Simulation summary

* Mg2HgSe3(101) surface (Cc), Mg2HgSe3-terminated, with Mg2HgSe3 beneath, from the bulk band edges: r²SCAN+rVV10 ionization potential (IP) 6.2 eV
* wurtz-kesterite Ag2FeSiS4(011) surface, terminated by half a layer of Ag, with Ag and S beneath, from the bulk band edges: r2SCAN ionization potential (IP) 5.1 eV
* sulvanite-type Cu3TaTe4(111) surface, terminated by 3 Cu, with 3 Te beneath, from the bulk band edges: HSE06 ionization potential (IP) 6.0 eV
* In2BP3O12 (P63/m), (10-12) surface, ending in O (out of InO) over half a plane of O, half a plane of O, half a plane of O, half a plane of O, P, P, In (out of InO) and 2 O, from the bulk band edges: r2SCAN ionization potential (IP) 9.7 eV
* C14H14Cl2N4Pb(100) surface (P2/c), terminated by half a layer of Cl, with half a layer of Pb, H, half a layer of Cl and C beneath, from the bulk band edges: HSE06 ionization potential (IP) 6.7 eV
* SrAgSF(001) surface (P4/nmm), terminated by half a layer of Ag, with S beneath, from the bulk band edges: r2SCAN ionization potential (IP) 5.3 eV
* ordered GeTe0.25Se0.75(11-20) surface (R3m), terminated by half a layer of Ge2Se2, with Ge2TeSe beneath, from the bulk band edges: r²SCAN+rVV10 ionization potential (IP) 4.5 eV
* HgP2(0001) surface (P6_3/mmc), Hg-terminated, with P beneath, from the bulk band edges: HSE06 ionization potential (IP) 4.5 eV
* Mg3Nb2O8(010) surface (Cmce), terminated by half a layer of MgO2, with 2 O beneath, from the bulk band edges: r2SCAN ionization potential (IP) 7.7 eV
* TiNb3O6 (R-3), (11-20) surface, ending in O over O (out of NbO2), NbO (out of NbO2) and NbO, from the bulk band edges: HSE06 ionization potential (IP) 5.6 eV
* Cu3VSeS3(10-11) surface (R3m), terminated by half a layer of Cu, with Se beneath, from the bulk band edges: HSE06 ionization potential (IP) 4.9 eV
* Cu2CoSiS4(101) surface (I-42m), terminated by half a layer of Co, with S beneath, from the bulk band edges: r2SCAN ionization potential (IP) 5.7 eV